We ran PBE0@PBE on a sheet of InAlSeTe in P3m1, #156 (1 monolayer) (remark: doubtful) and found that its EA is 3.5 eV. We ran PBE on a (100) slab of sodium silver chloride Na<sub>4</sub>AgCl<sub>5</sub> in Immm, #71 (t<sub>film</sub> = 4.0 Å) and found that its calculated smallest valence-to-conduction band gap at the same k-point is 3.603 eV.